Computed values

## Ba<sub>2</sub>ZnAl (space group P4/mmm, tetragonal)
DFT-r2SCAN results
mass density: 4.319 g/cc
⟨d<sub>NN</sub>⟩: 3.579 angstrom
unit cell dimension a: 5.887 angstrom
cell parameter along the c axis: 4.071 angstrom
mean distance d<sub>avg</sub> of the 8 nearest atoms from the Al site: 3.579 angstrom

## MoRu<sub>3</sub>Ge<sub>2</sub> (space group P4/mmm, tetragonal)
DFT-r2SCAN results
mass density: 10.86 g/cc
⟨d<sub>NN</sub>⟩: 2.585 angstrom
unit cell dimension a: 2.941 angstrom
cell parameter along the c axis: 9.628 angstrom
mean distance d<sub>avg</sub> of the 8 nearest atoms from the Ge site: 2.567 angstrom